First-principles data

Within PBEsol0+SOC, Zn$_2$SnGeN$_4$ [I$\bar{4}$] (+0.5% uniaxial strain along [001]) is found to have a computed energy gap of 2.61 eV.

KAg$_2$Cu$_3$P$_2$ [R$\bar{3}$m] was studied in WC, where its computed energy gap equals 0.00 eV.

MoPdNi$_2$Ge$_2$ [P4mm] (-1.5% uniaxial strain along [001]) was studied in r2SCAN, where its computed energy gap equals 0.00 eV.

H$_3$OCl [R3m] was studied in HSE06+D3, where its computed energy gap equals 6.85 eV.

In$_3$Ga$_5$P$_2$As$_6$ [R3m] (+3.6% shear strain between [1-100] and [0001]) was studied in HSE06, where its computed energy gap equals 0.63 eV.

Ti$_3$MoRu$_4$ [P4/mmm] was studied in HISS, where its computed energy gap equals 0.00 eV.

In$_3$GaS$_2$Se$_4$ [P1] was studied in PBEsol, where its computed energy gap equals 0.78 eV.

CsYCdCl$_6$ [P312] (on the lattice of CsYCdBr6) was studied in PBE0-1/3, where its computed energy gap equals 6.70 eV.

Within HISS, NiAs-type niobium(II) sulfide (-3% biaxial strain in the (10-10) plane) is found to have a computed energy gap of 0.00 eV.

AgIBr6 [Fm-3m] was studied in HSE06, where its computed energy gap equals 0.00 eV.

Within SCAN, AgGa$_2$AsTe$_2$ [I$\bar{4}$m2] (remark: doubtful: the gap is so narrow that the bands may be crossed or inverted) is found to have a computed energy gap of 0.03 eV.

ScZnAlO$_4$ [R3m] (+2.4% uniaxial strain along [0001]) was studied in DD-RSH-CAM, where its computed energy gap equals 6.47 eV.

Within HISS, NbMnAl$_2$ [Imm2] is found to have a computed energy gap of 0.41 eV.

Within HSE06, Rb$_2$SeO$_2$F$_4$ [I4/m] (on the lattice of Rb2TeO2F4) is found to have a computed energy gap of 5.35 eV.

Within r2SCAN, Cs$_4$Br$_2$IClF$_4$ [Amm2] is found to have a computed energy gap of 2.76 eV.

In$_5$Al$_3$P$_5$As$_3$ [P3m1] was studied in GAM, where its computed energy gap equals 0.68 eV.

Be3Cd2Zn2S7 [R3m] was studied in HSE06, where its computed energy gap equals 2.84 eV.

Within HSE06, CaGa2SiN4 [I-42m] (at 6 GPa) is found to have a computed energy gap of 3.33 eV.

Ta$_4$Rh [I4/m] was studied in LDA (VWN), where its computed energy gap equals 0.00 eV.

Within HSE06+D3, Si$_3$GeCl$_8$ [Pm] is found to have a computed energy gap of 2.91 eV.

Sc$_2$InN$_3$ [P$\bar{3}$m1] (-1.2% biaxial strain in the (0001) plane) was studied in WC, where its computed energy gap equals 0.87 eV.

Zn$_4$SeSPo$_2$ [I$\bar{4}$] (+3% uniaxial strain along [110], other dimensions held) was studied in PBEsol, where its computed energy gap equals 0.28 eV.

Within HSE06, SrCF [C2/m] is found to have a computed energy gap of 5.03 eV.

Within LDA, W$_2$Mo$_2$Si$_5$Ge$_3$ [I4mm] is found to have a computed energy gap of 0.00 eV.

Within r2SCAN+rVV10+SOC, Pt$_2$SSe$_2$Te [P3m1] is found to have a computed energy gap of 0.00 eV.

CaPdF$_6$ [Fm$\bar{3}$m] (on the lattice of SrPdF6) was studied in r2SCAN+SOC, where its computed energy gap equals 2.30 eV.

Within optB88-vdW, La$_2$CP$_3$ [Imm2] is found to have a computed energy gap of 0.00 eV.

SrRu$_2$P$_2$ [I4/mmm] was studied in HSE06, where its computed energy gap equals 0.00 eV.

Within DD-r2SCANH, Na$_2$LaBiTeS$_3$ [Pm] is found to have a computed energy gap of 2.86 eV.

SnHfSi$_2$O$_8$ [P2/m] (on the lattice of SnGeSi2O8) was studied in HSE06, where its computed energy gap equals 3.98 eV.

Within HISS, HfGeO$_4$ (hafnium germanate) [I4$_1$/a] is found to have a computed energy gap of 7.37 eV.

Within r2SCAN, Sr$_2$Ir$_3$Ge [R$\bar{3}$m] is found to have a computed energy gap of 0.00 eV.